First-principles data

* (Sb + N)-doped rutile TiO2 (16-f.u. cell, 1 Ti replaced with Sb, 1 O replaced with N), most stable configuration found, relaxed to zero stress, Fmm2, undistorted rutile cell axes a ≤ b: r²SCAN+rVV10 (remark: not checked against measurements; functionals disagree on whether it's polar; the cell is polar, so this may be a frozen ferroelectric's response; undoped rutile TiO2 comes out much too soft; includes local shifts around the defects) ionic polarization P_ion (nominal charges) 3.9 μC cm⁻²
* perovskite BaTiO3 with 1 Sc for Ti and 1 Nb for Ti in 8 formula units, lowest arrangement found, stress-free, space group Cm, pseudocubic axes a ≤ b ≤ c: r²SCAN+rVV10 (remark: not checked against measurements; the cell is polar, so this may be a frozen ferroelectric's response; includes local shifts around the defects) ionic polarization P_ion (nominal charges) 19.3 μC cm⁻²
* rutile-structured TiO2 with Ti-site co-substitution of 1 Be and 1 W per 16-f.u. supercell, lowest-energy config. found, stress = 0, SG P1, ideal rutile axes, a ≤ b: DFT (LDA) (remark: not checked against measurements; the rutile cell is partly reconstructed; the rutile cell can't hold a distortion that may lower it; the cell is polar, so this may be a frozen ferroelectric's response; undoped rutile TiO2 comes out much too soft; includes local shifts around the defects) ionic polarization P_ion (nominal charges) 15.4 μC cm⁻²